r2SCAN+rVV10 predicts that monoclinic Cs2Ag2USe4 (space group #12) has a nearest neighbours (Ag–Se) of 2.64 Å, a nearest neighbours (U–Se) of 2.84 Å and a nearest neighbours (Cs–Se) of 3.59 Å.